DFT results

## Br3Cl3Cs2Ge2 (space group #115)
HSE06@PBE results
computed direct band gap: 0.975 eV

## 4H-carborundum, started as P63mc
HSE06@PBE results
computed direct band gap: 4.416 eV
measured: SiC (3C, F-43m): smallest direct gap 6.0 eV (298 K)

## thallium calcium chloride (TlCaCl3) (space group #221)
HSE06 results
computed direct band gap: 5.274 eV

## Ge3O8Zr (space group #21), on the lattice of ZrTi3O8
HSE06 results
computed direct band gap: 3.588 eV

## Fe6Se5Te (space group #155)
PBE results
remark: doubtful: the gap is so narrow that the bands may be crossed or inverted
computed direct band gap: 0.203 eV

## GeS2Se2Sn, ultrathin sheet, -1.2% biaxial strain in its plane
HSE06 results
computed direct band gap: 1.062 eV

## GeIn2O7Si (space group #8), -0.8% biaxial strain in the (100) plane
LDA results
computed direct band gap: 2.378 eV

## cubic O3SnTi
HSE06 results
computed direct band gap: 2.122 eV

## Mg4As2Se (space group P-6m2)
revTPSS results
computed direct band gap: 0.859 eV

## As2Ga3Sb (space group #119)
PBE+D3 results
remark: doubtful: the gap is so narrow that the bands may be crossed or inverted
computed direct band gap: 0.065 eV

## GeSi7 (space group #160), +0.8% biaxial strain in the (0001) plane
GFN1-xTB (tight binding) results
computed direct band gap: 0.996 eV

## Mo2S3Se (space group #156), +3% biaxial strain in the (0001) plane
WC results
computed direct band gap: 1.006 eV